Simulation summary

When the (1 0 0) surface plane of intermetallic AgCuSn (#139) (slab thickness = 4.1 Å) is calculated with BEEF-vdW, the electron work function is 4.4 eV.
When a scandium dopant on a titanium site (Sc<sub>Ti</sub>) in Zr<sub>2</sub>TiSi<sub>2</sub> (zirconium titanium silicide) (#127) (on 1 of 6 sublattice sites) is calculated with DFT (r2SCAN), the unit-cell parameter a is 6.902 Å, the c lattice constant is 3.750 Å, the ⟨d⟩ from the doped site to its 4 NNs is 2.763 Å and the ΔV<sub>atom</sub>/V<sub>atom</sub> is 1.020 %.
We ran hybrid DFT (HSE06) on HgPb<sub>3</sub>Te<sub>4</sub> (mercury lead telluride) (#221) and found that its calculated energy band gap is 0.0 eV.
When a (11-20) thin film of CdInSbSe (thickness ≈ 9 Å, indices referred to the ordered cell, P substituted for the outermost Sb) is calculated with hybrid DFT (HSE06), the CBM depth below vacuum is 4.0 eV.
We ran PBEsol+DMFT on intermetallic FeCoPtNi<sub>5</sub> (#123) and found that its largest lasting magnetic moment of any d shell in the paramagnetic regime is 2.512 μ_B and its highest instantaneous on-site magnetic moment of the d electrons is 2.741 μ_B.
Measurements on undoped CrSi2 (P6222) find a band gap of 0.3 eV (300 K). When a lead dopant on a silicon site (Pb<sub>Si</sub>) in hexagonal chromium disilicide (on 1 of 18 sublattice sites) is calculated with DD-r2SCANH, the calculated maximum gap around the Fermi energy is 0.671 eV and the calculated HOMO-LUMO energy gap ΔE<sub>HL</sub> is 0.671 eV.
When the (1 0 0) surface plane of RbCuFCl<sub>2</sub> (#140) (slab thickness = 3.6 Å) is calculated with r2SCAN+D4, the surface energy per unit area is 0.3 J m-2.
When the (11-20) surface plane of GaAlSe<sub>3</sub> (gallium aluminum selenide) (#161) (slab thickness = 12.9 Å) is calculated with DFT (PBEsol) (remark: doubtful: the cells may differ in a second way, such as a distortion that only some of them made, so their differences needn't come from the stated change), the surface energy per unit area is 0.4 J m-2.
We ran hybrid DFT (HSE06) on a (010) thin film of intermetallic Zr<sub>3</sub>Pt<sub>3</sub>ZnAl<sub>2</sub> (thickness ≈ 12 Å, indexed as {10-10} in the underlying hexagonal cell, Pd substituted for the outermost Pt) and found that its DOS within ~0.2 eV of E<sub>F</sub> is 0.502 states/eV per atom.
When RbAuSe (rubidium gold selenide) (#63) is calculated with HISS, the calculated energy band gap is 3.0 eV.
When a neutral Mg interstitial in Mg3Y3PtCuZn (P3) (27-atom cell) is calculated with DFT (r2SCAN), the maximum host-atom displacement is 1.599 Å.
We ran hybrid DFT (HSE06) on the (0 1 0) surface plane of CsRbHOCl (#8) (slab thickness = 10.8 Å) and found that its CBM depth below vacuum is 1.7 eV.
We ran DFT (r2SCAN) on the (1 0 0) surface plane of LaRu<sub>2</sub>SiAs (#107) (slab thickness = 8.4 Å) and found that its DOS within ~0.2 eV of E<sub>F</sub> is 0.457 states/eV per atom.
We ran DFT (PBEsol) on a chlorine dopant on a sulfur site (Cl<sub>S</sub>) (site 3 of 3) in Y<sub>3</sub>NiAlS<sub>7</sub> (yttrium nickel aluminum sulfide) (#173) (on 1 of 14 sublattice sites) (remark: doubtful: two programs disagree under PBEsol) and found that its net spin magnetic moment per cell is 3.001 μ_B and its largest atomic spin magnetic moment is 0.947 μ_B.
When a neutral hydrogen interstitial defect (H<sub>i</sub>) in intermetallic BaAu<sub>4</sub>In<sub>6</sub> (#187) (33-atom supercell, referenced to the pure elements) is calculated with optB88-vdW (remark: doubtful: it includes the strain energy of another functional's geometry), the formation energy is 0.7 eV.
When intermetallic MoPt<sub>3</sub>Ni<sub>3</sub> (#176) is calculated with hybrid DFT (HSE06), the DOS within ~0.4 eV of E<sub>F</sub> is 0.527 states/eV per atom.
When the (0 0 1) surface plane of titanium monoarsenide (#198) (slab thickness = 12.5 Å) is calculated with r2SCAN+SOC, the electron work function is 4.3 eV.
When V<sub>10</sub>MnCuSi<sub>4</sub> (vanadium manganese copper silicide) (#121) is calculated with AM05 (remark: doubtful: the average over energy may be far from the value at the Fermi level itself, and can even change the other way), the DOS within ~0.4 eV of E<sub>F</sub> is 0.768 states/eV per atom.
When Y<sub>2</sub>NBi (#129) is calculated with DFT (r2SCAN), the V/N is 23 Å³ per atom.
When a (001) thin film of intermetallic WPd<sub>4</sub> (ca. 8 Å thick) is calculated with DFT-LDA, the electron work function is 5.3 eV.
When the (100) surface of Ca4Pd2N (I4/mmm) (7.0 Å film) is calculated with HSE03, the calculated energy band gap is 0.0 eV.
When the neutral oxygen self-interstitial (O<sub>i</sub>) in KB<sub>2</sub>SbO<sub>6</sub> (#148) (40-atom supercell, referenced to the pure elements) is calculated with BLYP (remark: doubtful: it includes the strain energy of another functional's geometry), the formation energy is 2.0 eV.
When a hydrogen dopant on an oxygen site (H<sub>O</sub>) in corundum-type vanadium trioxide (#167) (with 8.33% hydrogen) is calculated with DFT (r2SCAN), the DOS within ~0.4 eV of E<sub>F</sub> is 0.438 states/eV per atom, the spin polarisation near the Fermi level is 98.71 %, the net spin magnetic moment per cell is 17 μ_B and the largest atomic spin magnetic moment is 1.806 μ_B.
When the (1 1 0) surface plane of intermetallic TiVRuSn (#216) (slab thickness = 11.1 Å) is calculated with vdW-DF-cx, the DOS within ~0.2 eV of E<sub>F</sub> is 0.688 states/eV per atom, the spin polarisation near the Fermi level is 35.71 % and the largest atomic spin magnetic moment is 2.483 μ_B.
We ran DFT (r2SCAN) on a gallium dopant on a magnesium site (Ga<sub>Mg</sub>) in antifluorite dimagnesium germanide (on 1 of 32 sublattice sites) and found that its unit-cell parameter a is 6.359 Å, its ⟨d⟩ from the doped site to its 4 NNs is 2.709 Å and its ΔV<sub>atom</sub>/V<sub>atom</sub> is -0.355 %.
When iron tetraboride (#194) is calculated with hybrid DFT (HSE06), the DOS within ~0.4 eV of E<sub>F</sub> is 0.109 states/eV per atom and the spin polarisation near the Fermi level is 0.01 %.
We ran RS-DDH on Se substituting for O (next to 4 La) in La3AgO6 (P2/m) (8.33% Se) and found that its calculated maximum gap around the Fermi energy is 2.001 eV and its calculated HOMO-LUMO energy gap ΔE<sub>HL</sub> is 1.400 eV.
When ScSbSe (#129) is calculated with r2SCAN-L, the calculated energy band gap is 0.0 eV.
When neutral silver on the indium site (Ag<sub>In</sub>) in intermetallic ZrAg<sub>2</sub>In (#99) (32 atoms per supercell) is calculated with r2SCAN+SOC, the DOS within ~0.4 eV of E<sub>F</sub> is 0.605 states/eV per atom.
We ran DFT (PBEsol) on the (10-10) surface plane of Hf<sub>3</sub>Ti<sub>3</sub>Ge<sub>2</sub>Si (#189) (slab thickness = 6.0 Å) and found that its surface energy per unit area is 2.5 J m-2.
When a sheet of epsilon-InSe (P-6m2) (2 layers) is calculated with HSE06@PBE, the VBM depth below vacuum is 6.0 eV.
We ran hybrid DFT (HSE06) on the neutral nitrogen self-interstitial (N<sub>i</sub>) in Al<sub>2</sub>NP (#31) (32-atom supercell, referenced to the pure elements) (remark: doubtful: it includes the strain energy of another functional's geometry) and found that its formation energy is 0.9 eV.